{"compound": "Ga2O3 with an amorphous structure", "system": "Ga atom (bonded to 4 O; 3.80 Å from the defect) at an O vacancy (charge 0; the missing O was bonded to 2 Ga; nearest metals Ga at 1.3 Å, Ga at 1.6 Å, Ga at 3.0 Å, Ga at 3.5 Å and Ga at 3.7 Å)", "method": "r²SCAN", "remark": "such values missed their lab check; a learned potential made the glass; includes a lasting rearrangement of the glass; the sign means little, as η is near 1", "C_Q(⁷¹Ga) [MHz]": -20.1, "quadrupolar asymmetry parameter ηQ": 0.99}
{"compound": "alpha-cristobalite SiO2 (101) surface carrying 4.9 × 10¹⁴ single silanols/cm²", "system": "band of the Si-O stretch of OH bonded to Si (mixed with the motion of the slab's own bonds; the lower in wavenumber of 2 such; one mode per cell) at the reacting site after the step O-H* + SiMe2(NMe2)2 → O-SiMe2(NMe2)* + HNMe2, 1.6 nm² cell", "method": "rev-vdW-DF2", "remark": "such values missed their lab check in r2SCAN+rVV10; the product may have lower forms", "wave number (harmonic) [cm-1]": 878}